Calculated properties

According to DD-PBE0 on HSE06 geometries, Cr$_{\mathrm{Ti}}$ in antiferrodistortive TiSrO$_{3}$ (charge +1, spin 1/2, about C1 symmetry, nucleus: O with 1 Cr at 1.75 Å, 1 Ti at 2.28 Å and 3 Sr at 2.63 to 2.82 Å, 1.75 Å from the atom with the most spin) (remark: some of the distortion may be the host's own) has a Fermi contact hyperfine coupling a$_{iso}$ of ¹⁷O of 4.83 MHz, an anisotropic ¹⁷O hyperfine coupling constant b (A∥ = a + 2b) of -4.06 MHz, a nuclear quadrupole coupling constant of ¹⁷O of -2.57 MHz and an integrated spin magnetization in the atom's Voronoi volume of -0.072 electrons.